Calculated properties

PBEsol run on OH-terminated amorphous SiO2 (4.1 OH nm⁻²), band of the O-H stretch of OH bonded to Si (2 modes per cell) at the reacting site before the step O-H* + SiHCl3 → O-SiHCl2* + HCl, 1.5 nm² per periodic cell (remark: not checked against measurements; one small patch, and a learned potential made the glass; rough, from few k-points) finished: infrared intensity (per cell, summed over both in-plane directions) = 160 km/mol
r²SCAN+rVV10 run on clean Si(001)-2×1, band of the rock of SiH2 bonded to C and Ge (mixed with the rock of CH3 bonded to Si; one mode per cell) at the reacting site after the step SiH3CH3(g) → SiH2CH3* + H* (at neighbouring atoms of two dimers in one row (bare Si and bare Ge)), 2.4 nm² cell (remark: not checked against measurements; this method's intensities are noisy on Si and Ge, and weak ones by twofold or more; the product may have lower forms) finished: infrared intensity (per cell, field normal to the surface) = 0.5 km/mol
r²SCAN+rVV10 run on β-Si3N4(0001) with 6.0 NH2/nm² and 6.0 NH/nm², band of the N-H stretch of weakly hydrogen-bonded NH bonded to two Si (one mode per cell) at the reacting site before the step N-MoF5* + NH3 → N-MoF4(NH2)* + HF (earlier: MoF6 binds at N-H and loses F as HF; one surface proton had also moved), 1.5 nm² per periodic cell (remark: not checked against measurements) finished: infrared intensity (per cell, field normal to the surface) = 13 km/mol